According to HSE06 on r2SCAN+rVV10 geometries, a free-standing HfO2 slab (parent phase: tetragonal P42/nmc, orientation: (112), cation layers: 8) (indexed on a 3.6 × 3.6 × 5.2 Å cell, with 1 × (O replaced by 2 F) on each face per 36 Å² cell) (remark: this method missed its lab check; it may have no barrier to the lower form; only metastable; the k-mesh can miss a band edge) has a bulk-referenced ionization potential (average of the two surfaces) of 9.93 eV.